Calculated properties

r²SCAN gives intermetallic Sc3Ir4Sn in R-3m, no. 166 a Sc 3d orbital occupancy per atom of 1.9, an occupied Sc 3d band center relative to the Fermi level of -3.23 eV, an Ir 5d orbital occupancy per atom of 8.1, an occupied Ir 5d band center relative to the Fermi level of -3.27 eV, a Sn 5s orbital occupancy per atom of 1.3 and an occupied Sn 5s band center relative to the Fermi level of -9.18 eV.

r²SCAN predicts that HfTa3Ga2 in Fmm2 has a Ga 4p orbital occupancy per atom of 2.5 and an occupied Ga 4p band center relative to the Fermi level of -3.29 eV.

r²SCAN gives BaPdCuSn2 in P4/nmm a Sn 5s orbital occupancy per atom of 1.6, an occupied Sn 5s band center relative to the Fermi level of -7.26 eV, a Sn 5p orbital occupancy per atom of 3.1 and an occupied Sn 5p band center relative to the Fermi level of -2.43 eV.

r²SCAN predicts that intermetallic Th3Pt4 in R-3, no. 148 has a Th 6d orbital occupancy per atom of 2.7, an occupied Th 6d band center relative to the Fermi level of -3.18 eV, a Th 5f orbital occupancy per atom of 0.6, an occupied Th 5f band center relative to the Fermi level of -2.65 eV, a Pt 5d orbital occupancy per atom of 8.8 and an occupied Pt 5d band center relative to the Fermi level of -3.75 eV.

r²SCAN gives intermetallic Cr2FeIr3 in Cmmm, no. 65 a Cr 3d orbital occupancy per atom of 5.0, an occupied Cr 3d band center relative to the Fermi level of -2.20 eV, a Fe 3d orbital occupancy per atom of 6.5, an occupied Fe 3d band center relative to the Fermi level of -3.47 eV, an Ir 5d orbital occupancy per atom of 7.9 and an occupied Ir 5d band center relative to the Fermi level of -3.36 eV.

r2SCAN+U predicts that iron(III) phosphite in P63/m, no. 176 has an O 2p orbital occupancy per atom of 5.1 and a barycentre of the filled part of the O 2p band referenced to the valence band edge E_v of -2.59 eV.

r2SCAN+rVV10 predicts that lithium lead samarium chloride (LiPbSmCl6) in P-31c, no. 163 has a Pb 6s orbital occupancy per atom of 2.0, a barycentre of the filled part of the Pb 6s band referenced to the valence band edge E_v of -5.83 eV, a Pb 6p orbital occupancy per atom of 1.2, a Sm 5d orbital occupancy per atom of 1.6, a Cl 3p orbital occupancy per atom of 5.5 and a barycentre of the filled part of the Cl 3p band referenced to the valence band edge E_v of -1.78 eV.

r²SCAN predicts that Hf2ON2 in Cc, no. 9 has a Hf 5d orbital occupancy per atom of 1.9, a barycentre of the filled part of the Hf 5d band referenced to the valence band edge E_v of -3.19 eV, an O 2p orbital occupancy per atom of 5.0, a barycentre of the filled part of the O 2p band referenced to the valence band edge E_v of -3.85 eV, a N 2p orbital occupancy per atom of 4.2 and a barycentre of the filled part of the N 2p band referenced to the valence band edge E_v of -2.01 eV.

r2SCAN+rVV10 gives C12H14F3NO4SSn in P-1, no. 2 a Sn 5p orbital occupancy per atom of 1.2, a barycentre of the filled part of the Sn 5p band referenced to the valence band edge E_v of -3.34 eV, a C 2p orbital occupancy per atom of 2.7, a barycentre of the filled part of the C 2p band referenced to the valence band edge E_v of -5.34 eV, an O 2p orbital occupancy per atom of 4.8 and a barycentre of the filled part of the O 2p band referenced to the valence band edge E_v of -4.49 eV.

r2SCAN+U gives thallium cobalt chromium fluoride (TlCoCrF6) in Cm, no. 8 a Tl 6s orbital occupancy per atom of 1.9, a barycentre of the filled part of the Tl 6s band referenced to the valence band edge E_v of -3.28 eV, a Tl 6p orbital occupancy per atom of 0.3, a barycentre of the filled part of the Tl 6p band referenced to the valence band edge E_v of -3.96 eV, a Co 3d orbital occupancy per atom of 7.1 and a barycentre of the filled part of the Co 3d band referenced to the valence band edge E_v of -2.17 eV.

r²SCAN predicts that dysprosium palladium germanide (DyPdGe) in Pmmn, no. 59 has a Ge 4p orbital occupancy per atom of 3.0 and an occupied Ge 4p band center relative to the Fermi level of -2.96 eV.

r2SCAN+U+rVV10 predicts that CrICl2 in C2/m, no. 12 has a Cr 3d orbital occupancy per atom of 4.5, a barycentre of the filled part of the Cr 3d band referenced to the valence band edge E_v of -2.49 eV, an I 5p orbital occupancy per atom of 5.2, a barycentre of the filled part of the I 5p band referenced to the valence band edge E_v of -1.43 eV, a Cl 3p orbital occupancy per atom of 5.4 and a barycentre of the filled part of the Cl 3p band referenced to the valence band edge E_v of -2.98 eV.

r²SCAN predicts that intermetallic MgTi2Pt3 in P4/mmm, no. 123 has a Ti 3d orbital occupancy per atom of 2.8, an occupied Ti 3d band center relative to the Fermi level of -2.27 eV, a Pt 5d orbital occupancy per atom of 9.0 and an occupied Pt 5d band center relative to the Fermi level of -4.00 eV.

r²SCAN gives YSnSi in Cmcm an Y 4d orbital occupancy per atom of 2.2, an occupied Y 4d band center relative to the Fermi level of -2.20 eV, a Sn 5s orbital occupancy per atom of 1.4, an occupied Sn 5s band center relative to the Fermi level of -7.25 eV, a Sn 5p orbital occupancy per atom of 2.7 and an occupied Sn 5p band center relative to the Fermi level of -2.77 eV.

r²SCAN gives LaPtZn in P-6m2 a La 5d orbital occupancy per atom of 2.3, an occupied La 5d band center relative to the Fermi level of -2.58 eV, a La 4f orbital occupancy per atom of 0.2, an occupied La 4f band center relative to the Fermi level of -2.04 eV, a Pt 5d orbital occupancy per atom of 9.1 and an occupied Pt 5d band center relative to the Fermi level of -3.24 eV.

r2SCAN+rVV10 gives C6H18O6P3RuS6 in C2/c, no. 15 a P 3p orbital occupancy per atom of 1.3, a barycentre of the filled part of the P 3p band referenced to the valence band edge E_v of -6.42 eV, an O 2p orbital occupancy per atom of 4.3, a barycentre of the filled part of the O 2p band referenced to the valence band edge E_v of -5.73 eV, a S 3p orbital occupancy per atom of 4.5 and a barycentre of the filled part of the S 3p band referenced to the valence band edge E_v of -3.07 eV.